* PbZnSe₂ in Cm: rev-vdW-DF2 mean electron effective mass 0.15 m_e
* NaP₂BiSe₆ in P2₁, +1% biaxial strain in the (001) plane, other dimensions held: PBE mean electron effective mass 1.14 m_e
* Sn₂ZrTiO₆ in Pmm2, +1% uniaxial strain along [001]: PBE mean electron effective mass 0.34 m_e
* YScGaN₃ in P3m1: r2SCAN mean electron effective mass 0.38 m_e
* ScZnAlO4 in R3m: PBE mean electron effective mass 0.40 m_e
* NaLiAl₂O₄ in C2/m: PBEsol mean electron effective mass 0.44 m_e
* KScHf₂O₆ in Amm2: r2SCAN (remark: doubtful) mean electron effective mass 2.27 m_e
* LaLuSi2O7 in C2, +2.25% shear strain between [100] and [010]: r2SCAN mean electron effective mass 0.56 m_e